Crystal  Symmetry  Case  Functional  Remark  Result
antifluorite Rb<sub>2</sub>Se  -  +0.75% (001) biaxial strain  r²SCAN  -  E<sub>strain</sub> 0.392 meV atom⁻¹; mean in-plane stress σ<sub>∥</sub> (positive = tensile) 0.206 GPa
tetragonal TiTaRu<sub>2</sub>  P4/mmm, tetragonal  -  PW91  doubtful: it includes the strain energy of another functional's geometry  heat of formation -0.54 eV/atom